DFT results

Compound  Symmetry  System  Method  Remark  Result
Zn$_{2}$AlTe$_{4}$  P$\bar{4}$2m  Mn at the Zn position (Mn$_{\mathrm{Zn}}$), 1/8 substitution  r2SCAN+rVV10  -  DOS within ~0.4 eV of E$_{F}$ 0.468 states/eV per atom; spin polarisation in the vicinity of the Fermi level 18.20 %; net spin magnetization integrated over the cell 2.523 Bohr magnetons; maximum site-projected spin moment 4.162 Bohr magnetons
Nb6CP2  C2/m  -  HISS  -  DOS within ~0.4 eV of E$_{F}$ 0.336 states/eV per atom
Sc3In5  Cmmm  -  r2SCAN+SOC  -  DOS within ~0.4 eV of E$_{F}$ 0.572 states/eV per atom
Fe$_{3}$Pd$_{4}$Ni  C2/m  Co at the Fe position (Co$_{\mathrm{Fe}}$) (next to 4 Fe and 8 Pd), 1/12 substitution  r2SCAN+rVV10  -  DOS within ~0.4 eV of E$_{F}$ 0.671 states/eV per atom; spin polarisation in the vicinity of the Fermi level -63.10 %; net spin magnetization integrated over the cell 46.77 Bohr magnetons; maximum site-projected spin moment 3.482 Bohr magnetons
Pt$_{5}$ZnAs  P4/mmm  neutral Pt self-interstitial (Pt$_{\mathrm{i}}$), 28 atoms per supercell  DFT-HSE06  -  DOS within ~0.4 eV of E$_{F}$ 0.371 states/eV per atom
kotulskite (PdTe)  P6$_{3}$/mmc  P at the Te position (P$_{\mathrm{Te}}$), 1/16 substitution  r2SCAN+SOC  -  DOS within ~0.4 eV of E$_{F}$ 0.497 states/eV per atom
Hf2ZrNi2Si3  C2/m  Ga substituting for Si (next to 1 Hf, 3 Ni, 1 Si and 4 Zr), 16.7% Ga  DFT (LDA)  -  DOS within ~0.4 eV of E$_{F}$ 0.608 states/eV per atom
Ba$_{2}$NiOsO$_{6}$  Fm$\bar{3}$m  Rb at the Ba position (Rb$_{\mathrm{Ba}}$), 1/8 substitution  DFT-r2SCAN  -  DOS within ~0.4 eV of E$_{F}$ 0.353 states/eV per atom; spin polarisation in the vicinity of the Fermi level 98.04 %; net spin magnetization integrated over the cell 15 Bohr magnetons; maximum site-projected spin moment 1.741 Bohr magnetons
HfPd$_{5}$Al  P4/mmm  Au at the Pd position (Au$_{\mathrm{Pd}}$) (12-fold site), 1/20 substitution  DFT-HSE06  -  DOS within ~0.4 eV of E$_{F}$ 0.135 states/eV per atom
ZrCo$_{4}$P$_{2}$  P4$_{2}$/mnm  neutral P vacancy (V$_{\mathrm{P}}$), 28 atoms per supercell  DFT-PBEsol  -  DOS within ~0.4 eV of E$_{F}$ 1.080 states/eV per atom; spin polarisation in the vicinity of the Fermi level -14.00 %; net spin magnetization integrated over the cell 8.087 Bohr magnetons; maximum site-projected spin moment 0.819 Bohr magnetons
Y4InS2  P21/m  -  DFT-HSE06  -  DOS within ~0.4 eV of E$_{F}$ 0.497 states/eV per atom
Hf3SnN2  P63/mmc  neutral Sn-on-Hf antisite (6-fold site), 36-atom cell  DFT-HSE06  -  DOS within ~0.4 eV of E$_{F}$ 0.217 states/eV per atom
Ir$_{3}$Zn$_{2}$  R$\bar{3}$m  Hg at the Zn position (Hg$_{\mathrm{Zn}}$), 1/14 substitution  r2SCAN+SOC  -  DOS within ~0.4 eV of E$_{F}$ 0.623 states/eV per atom
MoPt4  I4/mmm  Ag substituting for Pt (next to 12 Pt), 12.5% Ag  DFT-PBEsol  -  DOS within ~0.4 eV of E$_{F}$ 0.830 states/eV per atom
RuAg2Zn5  C2/m  -  DFT-PBEsol  doubtful  DOS within ~0.4 eV of E$_{F}$ 0.368 states/eV per atom
BaCaZn$_{2}$Ga$_{2}$  P$\bar{3}$m1  Al at the Ga position (Al$_{\mathrm{Ga}}$), 1/8 substitution  BEEF-vdW  -  DOS within ~0.4 eV of E$_{F}$ 0.534 states/eV per atom